SOGGA predicts that tetragonal BaAlInPo4 (P4222) has an energy relative to the ordered I222 structure of 1.883 meV/atom.